Simulation summary

Task: estimate the HSE06 result for a (001)-oriented SnTaTi surface (space group I4/mmm, tetragonal) (14.6 Å thick film).
Answer: calculated band gap 0.00 eV

Task: estimate the vdW-DF3-opt2 result for a (10-10)-oriented Al<sub>4</sub>NiPt<sub>2</sub> surface (space group R-3m, rhombohedral) (6.0 Å thick film).
Answer: calculated band gap 0.00 eV

Q: What does HISS give for a (001)-oriented NbTa<sub>4</sub> surface (space group I4/m, tetragonal) (8.2 Å thick film)?
A: The calculated band gap is 0.00 eV.

Q: What does HSE06 give for NiCr<sub>3</sub>NbTa (space group P2/m, monoclinic)?
A: The calculated band gap is 0.00 eV.

Task: estimate the r2SCAN result for Sn<sub>3</sub>Cu<sub>2</sub>Ag<sub>2</sub>Pd<sub>5</sub> (space group Imm2, orthorhombic).
Answer: calculated band gap 0.00 eV

Task: estimate the HSE06 result for YLa<sub>5</sub>Sb<sub>6</sub> (space group C2/m, monoclinic).
Answer: calculated band gap 0.00 eV

Q: What does HISS+SOC give for a (010)-oriented BiAgSrSe<sub>3</sub> surface (space group P2<sub>1</sub>/m, monoclinic) (8.4 Å thick film)?
A: The calculated band gap is 1.82 eV.

Task: estimate the HSE06 result for Zn<sub>4</sub>Cd<sub>2</sub>STe<sub>4</sub>Se (space group Cm, monoclinic).
Answer: calculated band gap 1.45 eV

Task: estimate the HSE06 result for a (100)-oriented Co<sub>3</sub>RhMn<sub>4</sub> surface (space group I4/mmm, tetragonal) (6.1 Å thick film).
Answer: calculated band gap 0.00 eV

Q: What does HSE06 give for Cd<sub>3</sub>ZnO<sub>8</sub> (space group R-3, rhombohedral)?
A: The calculated band gap is 3.39 eV.

Q: What does HISS give for a (11-20)-oriented ZnCo<sub>2</sub>Y surface (space group R3m, rhombohedral) (4.0 Å thick film)?
A: The calculated band gap is 0.00 eV.

Task: estimate the HSE06 result for V<sub>5</sub>Hf (space group P2/m, monoclinic).
Answer: calculated band gap 0.00 eV

Task: estimate the optB88-vdW result for a (110)-oriented MoTi<sub>3</sub> surface (space group Imma, orthorhombic) (4.5 Å thick film).
Answer: calculated band gap 0.00 eV

Q: What does PBEsol give for a film with its surfaces parallel to the (100) planes of Zn<sub>4</sub>Ni<sub>2</sub>Y (roughly 10 angstroms thick, using the ordered phase's crystallographic axes, outermost zinc atoms replaced by magnesium)?
A: The calculated band gap is 0.00 eV.

Q: What does HSE06 give for a (001)-oriented Pd<sub>6</sub>Pt<sub>2</sub>Nb surface (space group C2/m, monoclinic) (11.8 Å thick film)?
A: The calculated band gap is 0.00 eV.

Task: estimate the HSE06 result for a (11-20)-oriented Ni<sub>3</sub>Si<sub>4</sub> surface (space group R-3m, rhombohedral) (3.6 Å thick film).
Answer: calculated band gap 0.00 eV